Computed values

Within r²SCAN, orthorhombic PbCdSn2TeSe3 (Pmmm, no. 47) is found to have a calculated band gap of 0.00 eV.